Crystal	Case	Theory	Remark	Change in adsorption energy from the clean surface (positive if weaker) [eV]
HI adsorbed on Ru(0001) precovered with 9.8 CO per nm²	1.02 nm² cell	RPBE//rev-vdW-DF2	the same calculation in rev-vdW-DF2 missed its lab check on clean surfaces; an adsorbed state may be short-lived	0.72
BH2(ads) on Rh(211) with an initial acetylacetonate coverage of 1.7 per nm²	1.78 nm² cell, acac: acetylacetonate	r2SCAN+rVV10//rev-vdW-DF2	the same calculation in rev-vdW-DF2 missed its lab check on clean surfaces; an adsorbed state may be short-lived; the slab's lower magnetic state isn't used; the clean surface's cell may differ in width	0.06